According to DFT-r2SCAN, CPdTi3 in C2/m has a (ρλ)_max (worst transport axis) of 26.3 ×10⁻¹⁶ Ω m² and a transport spin polarization P_t of 1 %.
According to DFT-r2SCAN, LaNiS3Sc in P2_1/m has a (ρλ)_max (worst transport axis) of 613 ×10⁻¹⁶ Ω m².
According to DFT-r2SCAN, ScSn2Y3 in Ibam has a (ρλ)_max (worst transport axis) of 44.7 ×10⁻¹⁶ Ω m² and a transport spin polarization P_t of -7 %.
According to DFT-r2SCAN, Ba2PdSi in Amm2 has a (ρλ)_max (worst transport axis) of 119 ×10⁻¹⁶ Ω m².
At the DFT-r2SCAN level, Ba2Au4In2Al in I4/mmm shows a (ρλ)_max (worst transport axis) of 16.7 ×10⁻¹⁶ Ω m².
At the r2SCAN+rVV10 level, ordered LaSe0.75S0.25 in Cmmm shows a (ρλ)_max (worst transport axis) of 23.1 ×10⁻¹⁶ Ω m².
According to DFT-r2SCAN, GeRh2 in Pnma has a (ρλ)_max (worst transport axis) of 16.2 ×10⁻¹⁶ Ω m².
According to r2SCAN+rVV10, Cs3NpSe9U2 in P-3m1 has a (ρλ)_max (worst transport axis) of 117 ×10⁻¹⁶ Ω m² and a transport spin polarization P_t of 56 %.
At the DFT-r2SCAN level, Mg8ScY2 in C2/m shows a (ρλ)_max (worst transport axis) of 27.9 ×10⁻¹⁶ Ω m².
According to r2SCAN+rVV10, Ge3La6Se2Te in C2/m has a (ρλ)_max (worst transport axis) of 229 ×10⁻¹⁶ Ω m².
At the DFT-r2SCAN level, GaNi5Ti6 in P-1 shows a (ρλ)_max (worst transport axis) of 29.7 ×10⁻¹⁶ Ω m² and a transport spin polarization P_t of -10 %.
At the DFT-r2SCAN level, As4CaHfY2 in P2/m shows a (ρλ)_max (worst transport axis) of 74.8 ×10⁻¹⁶ Ω m².